Simulation summary

Formula & Symmetry & System & Theory & Remark & Result \\
\hline
YGaCO & R-3m & uniaxial [1-100] strain of -3% & DFT-r2SCAN & - & V/N 13.4 Å3/atom \\
SnSi₃Ge₆ & Cm & [010], [100] shear strain component = +2.25% & DFT-PBEsol & doubtful: the gap is so narrow that the bands may be crossed or inverted & computed min. direct gap 0.413 eV \\